HSE06@PBE predicts that a (110)-oriented cubic gallium phosphide surface (11.5 Å thick) has a calculated band gap of 1.8 eV. As measured, bulk GaP (zinc blende, F-43m) has a band gap of 2.26 eV (indirect). PBEsol predicts that a (100)-oriented WMo₃C₄ surface in No. 44 (7.2 Å thick) has a surface energy of 3.8 J/m2. LDA gives a neutral Sn vacancy in SnGeO4 in Cmmm (24-atom cell) a mean outward shift of the defect site's first shell of neighbours of 0.035 Å and a largest shift of a host atom of 0.166 Å. rev-vdW-DF2 predicts that neutral platinum on the zirconium site (site 1 of 3) in Zr₃PtS₄Te₄ in No. 6 (calculated in a cell of 24 atoms) has a density of states within about 0.4 eV of the Fermi level of 0.227 states/eV per atom.